oxygen vacancy near the a-HfO2/a-In2O3 interface (z = 1.0 Å into a-HfO2 (z = 0 at interface 1), bonding neighbors: 3 Hf, 1 In) was studied in HSE06 (remark: one site in one model; shallow levels aren't counted; a lower structure may be missing), where its q for E_VBM ≤ EF ≤ E_CBM in a-In2O3 equals 2 e.

An In atom (bonded to 6 O; 2.52 Å from the defect) at interstitial H (charge -1; as a hydroxyl; nearest metals Zn at 2.2 Å, Zn at 2.4 Å, In at 2.5 Å, Zn at 2.7 Å and In at 2.7 Å) in a-InGaZnO (In:Ga:Zn = 5:1:6) was studied in r2SCAN (remark: such values missed their lab check, which had only other elements; a learned potential made the glass; it may ionize in a larger cell; metals trap two of the electrons, and in HSE06 such forms are almost never as stable as charge +1), where its QCC C_Q for In-115 equals 157 MHz and its EFG asymmetry parameter η equals 0.49.